4H-SiC in P63mc, Ag on Si's site, 4H polytype, charge -2, spin 1/2, on the hexagonal site of Si, about C1 symmetry, nucleus: C with 3 Si at 1.81 to 1.84 Å and 1 Ag at 2.15 Å, with the most spin
functional: r2SCAN on HSE06 geometries
remark: in a test radical the isotropic part was over 25% off the all-electron value
isotropic HFCC for ¹³C: 52.1 MHz
dipolar ¹³C hyperfine coupling constant T (A∥ = a_iso + 2T): 30.1 MHz

InAl₇N₈ in #8, scandium at the indium position (Sc(In)), chemically ordered alloy
functional: r2SCAN with HSE06 band edges + a polaron self-interaction correction
remark: less sure for a partly filled d or f shell; a charge may not be stable; the host's gap may be too narrow
charge-state transition level (0/+1) referenced to the VBM: 0.09 eV
charge-state transition level (0/+1) under the CBM: 4.44 eV

anatase TiO₂ supercell of 16 formula units containing 4 Sb substituted for Ti and 1 Ti vacancy, fully optimized lattice, most stable atomic arrangement found
functional: r2SCAN+rVV10
remark: this method missed its lab check; the rutile cell can't hold a distortion that may lower it; these methods wrongly put other TiO2 phases below rutile
total energy with respect to the rutile phase: 111.8 meV per formula unit

elementary step SiCl₄(ads) → SiCl₃(ads) + Cl(ads) on PF₃-precovered (2.9 nm⁻²) δ-Ni₂Si(100) with Ni termination, indexed in the b < a < c setting, supercell area of 1.05 nm²
functional: optB88-vdW//rev-vdW-DF2
remark: the same calculation in rev-vdW-DF2 missed its lab check on clean surfaces' barriers; the layer rearranges into a higher form than its reference, and a lower one may exist; the saddle is mainly another motion than the bond's breaking
reaction barrier measured from the adsorbed reactant: 0.55 eV
E_a of the reverse step, with the products adsorbed apart as the reference: 1.67 eV

reaction chd* → cyclo[CH2CHCHCHCHCH]* + H* on Ir(111) precovered with 2.5 Me-amd per nm², 1.61 nm² cell, Me-amd: N,N'-dimethylacetamidinate, chd: 1,3-cyclohexadiene
functional: harmonic transition-state theory on RPBE//rev-vdW-DF2
remark: any barrier to entering the layer is left out; may be too fast, as any rise to the separated fragments isn't counted
log10 of the unblocked reaction probability per gas-surface encounter at 300 °C (no blocking by the layer): -22.2

GaSb (F-43m) with Se on 1.56% of the Sb sites (2.7×10²⁰ cm⁻³), periodic array of neutral dopants, at the undoped r2SCAN+rVV10 lattice, no spin-orbit coupling
functional: TASK on r2SCAN geometries
remark: not checked against measurements
computed band gap of the pristine host: 0.906 eV

h-boron nitride in #194, missing nitrogen atom neighboring silicon at the boron position (v(N)–Si(B)), at the measured lattice, charge +1, spin 1/2, about C2 symmetry, nucleus: N with 3 B at 1.42 to 1.47 Å, 1.42 Å from the atom with the most spin, mean of 2 alike
functional: HSE06
smallest-magnitude principal value of the ¹⁴N hyperfine tensor: 0.84 MHz
¹⁴N HFC principal value A_ii (second largest in magnitude): 1.70 MHz
largest-magnitude principal component of the nitrogen-14 hyperfine interaction: 3.96 MHz
core spin-polarisation contribution to the ¹⁴N Fermi contact term: -0.19 MHz

amorphous HfO₂ capacitor with Ti₃AlC(001) electrodes, O atom (bonded to 4 Hf at 2.02 to 2.56 Å; 3.6 Å from the defect's centre; 3.3 Å into the amorphous HfO2 from the electrode's outer plane) at an O vacancy (3.8 Å into the amorphous HfO2 from the electrode's outer plane) in a stack
functional: r2SCAN
remark: one small model of the interface; the stack's own moments are left out
q_Bader(O) in the ground state: -1.34 e
on-site electron population difference, core-hole state minus ground state, in bands within ~1 eV of E_F: 0.01

WOCl₄(ads) → WOCl₃(ads) + Cl(ads) on WSi₂(112) (tetragonal, Si termination, W precoverage 18.5 nm⁻²), supercell area of 1.24 nm²
functional: RPBE//rev-vdW-DF2
remark: an adsorbed state may be short-lived; it may split as it lands; the layer is metastable; further bonds break past the saddle; the top lies below the separated reactants or products
reaction barrier measured from the adsorbed reactant: -0.06 eV

an N vacancy near the interface of SiO2 on the polar faces of Al0.25Ga0.75N, 3.9 Å into the Al0.25Ga0.75N from interface 1, the metal face, (0001), of Al0.25Ga0.75N against SiO2, total charge +1, reaction: the N vacancy + H2 → 2 H on its cations
functional: r2SCAN
remark: one path at one site in one model; the H2 is bound to the site; an end point may not be fully relaxed; more than one step, with one saddle converged; a doubtful saddle; no saddle lies above both ends; the path dips below its end; not checked against measurements
E_a,rev: 1.68 eV

bare monoclinic ZrO2(-111), ordered monolayer of the phosphonic acid C12H11O3P (R-PO(OH)2 → RPO3H* + H*, R = biphenyl-4-yl, H* on a surface anion)
functional: rev-vdW-DF2
remark: this kind of calculation missed its lab check; at one density or more, a proton has passed between the heads, so the equation gives their average form; at one density or more, protons moved, so the layer isn't quite the equation's product
grafting density that minimizes the energy per molecule (candidates 2.25 and 4.51): 2.25 molecules/nm²

amorphous HfO₂ with a surface fluorine density of 6.7 nm⁻², Mo atom (bonded to 6 F, and to O of the surface) of intact adsorbed MoF6, 0.84 nm⁻² coverage
functional: r2SCAN on r2SCAN+rVV10 geometries
remark: one small patch, and a learned potential made the glass; the surface is metastable, as it has a lower form; a bond of the surface opens
ground-state q_Bader(Mo): 3.06 e

H in an interstitial position in amorphous In-Ga-Sn-Zn oxide (In:Ga:Sn:Zn = 2:1:1:2), independent structural model 3 with 145 atoms
functional: HSE06 (relaxed in HSE06) + transition-state theory with r2SCAN prefactors
remark: a learned potential made the glass; the activation energy is too high, to judge by measurements on In-Ga-Zn oxides
lg(D / cm² s⁻¹) at 100 °C for q = +1: -15.0
lg(D / cm² s⁻¹) at 200 °C for q = +1: -12.1
lg(D / cm² s⁻¹) at 300 °C for q = +1: -10.3
lg(D / cm² s⁻¹) at 400 °C for q = +1: -9.0

clean Si(001)-(2×1) surface with P as the topmost atomic layer, neutral N atom on Si's site, 2.36 nm² supercell
functional: HSE06-D3(BJ)//r2SCAN+rVV10
remark: r2SCAN+rVV10 missed its lab check; includes a rearrangement of the surface; its electronic state is in doubt
segregation energy from the ninth to the third atomic layer (under a dimer row), negative if favourable: -1.00 eV

SiHCl₃* → SiCl₃* + H* on O-precovered, Si-terminated Mo₃Si(110) (16.3 O/nm²), supercell area of 1.35 nm²
functional: harmonic transition-state theory on rev-vdW-DF2
remark: this method missed its lab check on clean surfaces' barriers; the surface itself rearranges; the layer rearranges into a lower form than its reference; counts from the reactant's rearranged layer; the top may be too high, as its layer is in a higher form than the reactant's; the search may have missed a lower arrangement of the layer; may include a further rebuilding of the surface; only an estimate, as no saddle converged; may be too fast, as any rise to the separated fragments isn't counted
log10 of the forward rate constant in s⁻¹ at 200 °C: -0.2
log10 of the forward rate constant in s⁻¹ at 300 °C: 2.0
log10 of the forward rate constant in s⁻¹ at 400 °C: 3.6

amorphous Nb₂O₅ network, reaction Nb-O + CH3OH → Nb-OCH3 + H-O of one molecule with one Nb-O bond, one bond chosen as representative, 1.83 Å long, coordination 5 O at the attacked Nb and 2 Nb at the leaving O, angle at that O 136°
functional: rev-vdW-DF2 on r2SCAN+rVV10 geometries
remark: barely checked against measurements; a learned potential made the glass; other bonds change too; probably about 0.2 eV too low, to judge by coupled cluster on molecules; the search is unsure in glasses with a metal; the attacked bond doesn't fully break; includes a lasting rearrangement of the glass; the search may have missed a lower form
relative TS energy ΔE_TS (w.r.t. the gas-phase reactant and guest-free glass): 0.69 eV

the reaction (CH3)3CNH2* → CH3C(CH2)(CH3)NH2* + H* on Rh(111) precovered with 3.0 CH2CHCH2 per nm², 1.01 nm² cell
functional: optB88-vdW//rev-vdW-DF2
remark: the same calculation in rev-vdW-DF2 missed its lab check on clean surfaces' barriers; the layer rearranges into a higher form than its reference, and a lower one may exist
reaction barrier measured from the adsorbed reactant: 1.01 eV

CuAu-ordered GaAlAs₂, manganese at the aluminum position (Mn(Al)), chemically ordered alloy
functional: DD-RSH-CAM
remark: may be too deep; less sure for a partly filled d or f shell; this method missed its lab check
charge-state transition level (-1/0) referenced to the VBM: 0.35 eV
charge-state transition level (-1/0) under the CBM: 1.66 eV

hexagonal lanthana, carbon at the lanthanum position (C(La)), total magnetization (μB): 1 for q = -2, 2 for q = -3, metastable minimum for q = -3
functional: HSE06
remark: it has rearranged away from the named sites; one charge is never the lowest (negative U); the same atoms are lower as another defect; from an extrapolated curve; such values missed their lab check
reorganisation energy λ for q = -3, starting at the q = -2 equilibrium geometry: 0.88 eV
Huang–Rhys factor on the q = -3 potential energy surface, starting from the q = -2 structure: 30

OH⁻ attack on a MoO₂(OH)-OMoO₂OH cluster representing MoO₃ with Mo–O bond rupture in aqueous medium, extra explicit H2O: 3, etchant: 1 mol/L, reaction type: hydrolysis
functional: PBE0-D3(BJ)/SMD//B3LYP-D4
remark: this method missed its lab check; the change with temperature is unreliable; the metal has fewer neighbors than in many solids, so may react far more easily than its film; the metal may hold too few waters; ωB97M-V's barriers on metals are below measured ones; forms with a further bridge, which can be much lower, were left out
log₁₀(k_TST/s⁻¹) per bond (80 °C, [etchant] = 1 M): 10.3

a-SiO₂/a-InGaZnO₄ stack (model 2), O atom (bonded to 2 Si at 1.61 to 1.62 Å with an angle of 138°; 3.1 Å from the defect's centre; 2.3 Å into the amorphous SiO2 from the interface) at an O vacancy with added F (charge +1; 0.5 Å into the amorphous SiO2 from the interface) in a stack
functional: HSE06
remark: one small model of the interface; includes a wider rearrangement of the stack
q_IAO(O) in the ground state: -0.92 e

amorphous indium-gallium oxide (1:2 In:Ga), O atom (bonded to 2 In and 1 Ga at 1.85 to 2.20 Å), defect-free, melt-quenched sample 7
functional: r2SCAN
remark: such values missed their lab check; a learned potential made the glass
electric quadrupole coupling constant C_Q of the O-17 nucleus: 4.66 MHz
quadrupolar asymmetry: 0.22

gaseous WOBr4, name: tetrabromooxotungsten
functional: binary-encounter-Bethe (BEB) theory on G0W0 levels//ωB97X-D3(BJ)
remark: not checked against measurements
70 eV total electron ionisation (EI) cross-section: 22.8 Å²
100 eV total electron ionisation (EI) cross-section: 21.6 Å²
200 eV total electron ionisation (EI) cross-section: 16.5 Å²
500 eV total electron ionisation (EI) cross-section: 9.41 Å²
1000 eV total electron ionisation (EI) cross-section: 5.64 Å²

(0001) slab in vacuum with 6 cation layers cleaved from bulk wurtzite AlN (space group P6_3mc), 2×2 in-plane cell, positive termination decorated with F⁻ and negative termination with H⁺, 3 of each per 33 Å²
functional: r2SCAN+rVV10
remark: not checked against measurements; the bare film is only metastable
reaction energy relative to the bare film per pair of charges added to the surfaces, with uptake of HF (negative if favorable): -5.505 eV